When Ti substituting for Mg (Ti_Mg) in magnesium oxide (charge 0, spin 1, approx. C2h) is calculated with r²SCAN on HSE06 geometries, the combined contribution of all magnesium atoms to the net spin magnetisation is 0.06 electrons, the combined contribution of all oxygen atoms to the net spin magnetisation is 0.27 electrons and the combined contribution of all titanium atoms to the net spin magnetisation is 1.67 electrons.